low-density a-InGaZnO4 (ρ = 5.53 g/cm³), Ga atom (bonded to 4 O; 3.59 Å from the defect) at an O vacancy (charge 0; the missing O was bonded to 3 In; nearest metals In at 1.8 Å, In at 2.3 Å, In at 2.3 Å, Ga at 3.6 Å and Zn at 3.6 Å)
functional: LAK on r2SCAN geometries
remark: such values missed their lab check; a learned potential made the glass
⁷¹Ga NMR quadrupolar coupling parameter C_Q: -11.9 MHz